Simulation summary

crystal	case	functional	remark	result
rock salt ZnO with Se on 4.17% of the anion sites	stress-free, Zn48O46Se2 cell	HSE06 on r2SCAN+rVV10 geometries	this method missed its lab check	calculated E_gap (counting any defect levels) 2.35 eV
wurtzite GaN with Ca on 12.5% of the cation sites and Ge on 12.5% of the cation sites	stress-free, one quasi-random Ga36Ca6Ge6N48 cell, uniform polarization reversal through the layered hexagonal structure	HSE06 on r2SCAN+rVV10 geometries	-	calculated E_gap (at the transition state) 2.16 eV
HfS2-supported HfSSe layer (S-Hf-Se bottom to top) in AbC BcA registry	sites lettered from the bottom, anions in capitals, strained to a common lattice	rev-vdW-DF2 with spin-orbit coupling	not checked against measurements	calculated E_gap 0.29 eV
antipolar orthorhombic (Pbca) HfO2 with Sc on 6.25% of the cation sites and compensating vacancies on 1.56% of the O sites	clamped to the polar phase's (001) plane at -1% biaxial strain, in its own lowest orientation, one quasi-random Hf30Sc2O63 cell	r2SCAN	not checked against measurements	calculated E_gap (counting any defect levels) 4.05 eV